DFT results

α-cristobalite SiO₂(101) surface with 4.9 single silanol groups per nm², band of the bend of OH bonded to Hf (mixed with the torsion of OH bonded to Si; one mode per cell) at the reacting site after the step Hf-O-H* + AlMe3 → Hf-O-AlMe2* + CH4 (earlier: HfCl4 binds at O-H and loses Cl as HCl, then H2O replaces the grafted group's Cl with OH, releasing HCl (three times)), 1.6 nm² cell
functional: r2SCAN+rVV10
remark: the product may have lower forms; less sure, as it couples to atoms that were held
share of the named motion in the band: 61 %

β-Si₃N₄(0001) with NH₂ and NH coverages of 6.0 and 6.0 nm⁻², band of the skeletal bend at Mo bonded to four N (mixed with the skeletal bend at N bonded to two C and Mo; 2 modes per cell) at the reacting site after the step N-H* + Mo(NtBu)2(NMe2)2 → N-Mo(NtBu)2(NMe2)* + HNMe2, 1.5 nm² cell
functional: r2SCAN+rVV10
remark: the product may have lower forms; less sure, as it couples to atoms that were held
share of the named motion in the band: 29 %